Compound & Space group & System & Method & Electron affinity (EA) [eV] \\
\hline
dicalcium stannate (Ca$_2$SnO$_4$) & Pbam & (100)-oriented surface, 8.6 Å thick & GGA-PBEsol & 3.9 \\